Calculated properties

At the r2SCAN+rVV10 level, Sb-121 Mossbauer data on AlAg2SbSe4 in P1, #1 shows a δIS (Sb, rel. to InSb) of -5.98 mm/s, an electric quadrupole interaction parameter eQV_zz for antimony of 4.50 mm/s, a Vzz at the Sb nucleus of -10.3 ×10²¹ V/m² and an electric field gradient asymmetry η at the antimony nucleus of 0.18.
At the r2SCAN level, Sb-121 Mossbauer data on Tl3SbO7 in Cmcm, #63 shows a δIS (Sb, rel. to InSb) of 8.26 mm/s, an electric quadrupole interaction parameter eQV_zz for antimony of -2.72 mm/s, a Vzz at the Sb nucleus of 6.20 ×10²¹ V/m² and an electric field gradient asymmetry η at the antimony nucleus of 0.39.
At the r2SCAN level, Sb-121 Mossbauer data on Sc5Sb2P in Pnma, #62 shows a δIS (Sb, rel. to InSb) of 1.88 mm/s, an electric quadrupole interaction parameter eQV_zz for antimony of 2.56 mm/s, a Vzz at the Sb nucleus of -5.83 ×10²¹ V/m² and an electric field gradient asymmetry η at the antimony nucleus of 0.59.
At the r2SCAN+rVV10 level, the 121Sb Mössbauer spectrum of TlZnSbCl6 in P312 shows a δIS (Sb, rel. to InSb) of -10.86 mm/s, an electric quadrupole interaction parameter eQV_zz for antimony of -0.35 mm/s, a Vzz at the Sb nucleus of 0.79 ×10²¹ V/m² and an electric field gradient asymmetry η at the antimony nucleus of 0.00.
At the r2SCAN+rVV10 level, Sb-121 Mossbauer data on CuSbSe3 in Cmc21, #36 shows a δIS (Sb, rel. to InSb) of -3.17 mm/s, an electric quadrupole interaction parameter eQV_zz for antimony of 2.88 mm/s, a Vzz at the Sb nucleus of -6.57 ×10²¹ V/m² and an electric field gradient asymmetry η at the antimony nucleus of 0.54.
At the r2SCAN+rVV10 level, Sb-121 Mossbauer data on TlCs4SbCl12 in I41/amd, #141 shows a δIS (Sb, rel. to InSb) of 4.55 mm/s, an electric quadrupole interaction parameter eQV_zz for antimony of -0.09 mm/s, a Vzz at the Sb nucleus of 0.196 ×10²¹ V/m² and an electric field gradient asymmetry η at the antimony nucleus of 0.00.
At the r2SCAN level, Sb-121 Mossbauer data on KSbB2O6 in Cc, #9 shows a δIS (Sb, rel. to InSb) of 8.97 mm/s, an electric quadrupole interaction parameter eQV_zz for antimony of 3.13 mm/s, a Vzz at the Sb nucleus of -7.14 ×10²¹ V/m² and an electric field gradient asymmetry η at the antimony nucleus of 0.93.
According to r2SCAN, Sb-121 Mossbauer data on Au3Ge2Sb2 in P-1, #2 has a δIS (Sb, rel. to InSb) of -2.03 mm/s, an electric quadrupole interaction parameter eQV_zz for antimony of 3.70 mm/s, a Vzz at the Sb nucleus of -8.45 ×10²¹ V/m² and an electric field gradient asymmetry η at the antimony nucleus of 0.11.
According to r2SCAN, Sb-121 Mossbauer data on SnSbO2Br in Cmcm, #63 has a δIS (Sb, rel. to InSb) of -5.76 mm/s, an electric quadrupole interaction parameter eQV_zz for antimony of 10.58 mm/s, a Vzz at the Sb nucleus of -24.1 ×10²¹ V/m² and an electric field gradient asymmetry η at the antimony nucleus of 0.14.
At the r2SCAN+rVV10 level, Sb-121 Mossbauer data on NaSbBr2Cl4 in P42/m, #84 shows a δIS (Sb, rel. to InSb) of 3.98 mm/s, an electric quadrupole interaction parameter eQV_zz for antimony of 1.51 mm/s, a Vzz at the Sb nucleus of -3.45 ×10²¹ V/m² and an electric field gradient asymmetry η at the antimony nucleus of 0.00.
According to r2SCAN+rVV10, Sb-121 Mossbauer data on KSbP2Se6 in P21, #4 has a δIS (Sb, rel. to InSb) of -6.34 mm/s, an electric quadrupole interaction parameter eQV_zz for antimony of 5.59 mm/s, a Vzz at the Sb nucleus of -12.7 ×10²¹ V/m² and an electric field gradient asymmetry η at the antimony nucleus of 0.21.
According to r2SCAN+rVV10, the 121Sb Mössbauer spectrum of Fr3Rb2AuSb2 in R-3m has a δIS (Sb, rel. to InSb) of 0.93 mm/s, an electric quadrupole interaction parameter eQV_zz for antimony of -5.68 mm/s, a Vzz at the Sb nucleus of 13.0 ×10²¹ V/m² and an electric field gradient asymmetry η at the antimony nucleus of 0.00.
According to r2SCAN+rVV10, Sb-121 Mossbauer data on SbKrF7 in P21/c, #14 has a δIS (Sb, rel. to InSb) of 9.73 mm/s, an electric quadrupole interaction parameter eQV_zz for antimony of -4.53 mm/s, a Vzz at the Sb nucleus of 10.3 ×10²¹ V/m² and an electric field gradient asymmetry η at the antimony nucleus of 0.11.
According to r2SCAN+rVV10, the 121Sb Mössbauer spectrum of SbICl6 in P-1 has a δIS (Sb, rel. to InSb) of 3.83 mm/s, an electric quadrupole interaction parameter eQV_zz for antimony of -8.20 mm/s, a Vzz at the Sb nucleus of 18.7 ×10²¹ V/m² and an electric field gradient asymmetry η at the antimony nucleus of 0.08.
According to r2SCAN, Sb-121 Mossbauer data on NiCuSbSe3 in P212121, #19 has a δIS (Sb, rel. to InSb) of -4.71 mm/s, an electric quadrupole interaction parameter eQV_zz for antimony of 7.66 mm/s, a Vzz at the Sb nucleus of -17.5 ×10²¹ V/m² and an electric field gradient asymmetry η at the antimony nucleus of 0.52.
At the r2SCAN level, Sb-121 Mossbauer data on CoSc4Sb in C2/c, #15 shows a δIS (Sb, rel. to InSb) of 1.57 mm/s.
At the r2SCAN level, Sb-121 Mossbauer data on PtRhSb2 in P-3m1, #164 shows a δIS (Sb, rel. to InSb) of 0.50 mm/s, an electric quadrupole interaction parameter eQV_zz for antimony of -2.93 mm/s, a Vzz at the Sb nucleus of 6.68 ×10²¹ V/m² and an electric field gradient asymmetry η at the antimony nucleus of 0.00.
According to r2SCAN, the 121Sb Mössbauer spectrum of Sc6Ru5Sb in Immm has a δIS (Sb, rel. to InSb) of 1.57 mm/s, an electric quadrupole interaction parameter eQV_zz for antimony of 0.95 mm/s, a Vzz at the Sb nucleus of -2.17 ×10²¹ V/m² and an electric field gradient asymmetry η at the antimony nucleus of 0.67.
According to r2SCAN+rVV10, Sb-121 Mossbauer data on Ag3SbSe4 in Pmn21, #31 has a δIS (Sb, rel. to InSb) of 0.35 mm/s, an electric quadrupole interaction parameter eQV_zz for antimony of 0.38 mm/s, a Vzz at the Sb nucleus of -0.86 ×10²¹ V/m² and an electric field gradient asymmetry η at the antimony nucleus of 0.74.
According to r2SCAN, the 121Sb Mössbauer spectrum of Sr2Ir4Ge3Sb in P-4m2 has a δIS (Sb, rel. to InSb) of 2.01 mm/s, an electric quadrupole interaction parameter eQV_zz for antimony of 6.12 mm/s, a Vzz at the Sb nucleus of -13.9 ×10²¹ V/m² and an electric field gradient asymmetry η at the antimony nucleus of 0.00.
According to r2SCAN+rVV10, the 121Sb Mössbauer spectrum of Sr3Au4Sb2 in C2/m has a δIS (Sb, rel. to InSb) of 1.05 mm/s, an electric quadrupole interaction parameter eQV_zz for antimony of 9.03 mm/s, a Vzz at the Sb nucleus of -20.6 ×10²¹ V/m² and an electric field gradient asymmetry η at the antimony nucleus of 0.34.
At the r2SCAN level, the 121Sb Mössbauer spectrum of SrPdSbO6 in P312 shows a δIS (Sb, rel. to InSb) of 7.30 mm/s, an electric quadrupole interaction parameter eQV_zz for antimony of -2.32 mm/s, a Vzz at the Sb nucleus of 5.29 ×10²¹ V/m² and an electric field gradient asymmetry η at the antimony nucleus of 0.00.
At the r2SCAN level, Sb-121 Mossbauer data on CdLi2Sb in Fm-3m, #225 shows a δIS (Sb, rel. to InSb) of -0.21 mm/s and an electric quadrupole interaction parameter eQV_zz for antimony of 0.00 mm/s.
According to r2SCAN, Sb-121 Mossbauer data on Au6MgSb in P4/mmm, #123 has a δIS (Sb, rel. to InSb) of -2.80 mm/s, an electric quadrupole interaction parameter eQV_zz for antimony of -3.63 mm/s, a Vzz at the Sb nucleus of 8.28 ×10²¹ V/m² and an electric field gradient asymmetry η at the antimony nucleus of 0.00.